Computed values

[DFT-LDA] Hf3Sb in #221: bulk modulus = 134 GPa